At the r2SCAN+SOC level, holes in tetragonal Ba5Bi2OTe (space group P4/mmm) (remark: The undoped crystal's own electrons and holes change the coefficient by 10 μV/K or more up to 10¹⁸ per cm³ at 600 K and up to 10¹⁹ at 900 K, and the second set's often at heavier doping and lower temperature too. Those values hang on the gap, and on giving electrons and holes the same relaxation time. r2SCAN usually makes a gap too narrow. HSE06 gives these bands a gap of 0.39 eV) shows a thermoelectric power (TEP) at 900 K with doping of 1e+18 per cubic centimetre of 69 μV K⁻¹, a thermoelectric power (TEP) at 900 K with doping of 1e+19 per cubic centimetre of 174 μV K⁻¹ and a thermoelectric power (TEP) at 900 K with doping of 1e+20 per cubic centimetre of 104 μV K⁻¹.